DFT results

Sr-Sc-Pt compound SrSc₂Pt₉ in R3̄m; r2SCAN; ΔEf -0.8 eV atom⁻¹
Mg-Ir-Al compound MgIrAl in P6̄2m; r2SCAN; ΔEf -0.6 eV atom⁻¹